First-principles data

GGA-PBEsol predicts that Au2In (P63/mmc) has an a of 4.744 Å, a unit-cell parameter c of 5.731 Å, a mass density of 15.12 g/cm3 and an average nearest-neighbor distance ⟨d$_{NN}$⟩ of 2.781 Å.
GGA-PBE predicts that RbLuO$_2$ (R$\bar{3}$m) has an a of 3.444 Å, a unit-cell parameter c of 19.63 Å, a mass density of 7.223 g/cm3 and an average nearest-neighbor distance ⟨d$_{NN}$⟩ of 2.448 Å. In experiments on it, a = 3.4, c = 19.1 Å (α-NaFeO2 type) and the density is 7.6 g/cm³.